Calculated properties

UTl$_{2}$RbBr$_{6}$ [R3] / r2SCAN+U / calculated band-gap energy: 2.47 eV
C4H6O4Zn [P21/c] / HSE / calculated band-gap energy: 6.92 eV